First-principles data

formula & space group & system & functional & Na–O distance (5th to 6th nearest O atoms) [angstrom] & k$_{stretch}$(Na–O) for the 5th–6th nearest O [eV/Å²] \\
\hline
beta-Ga2O3 & C2/m & Na on Ga's site, octahedral Ga site, charge -2 & DFT (PBEsol) & 2.27 & 1.8 \\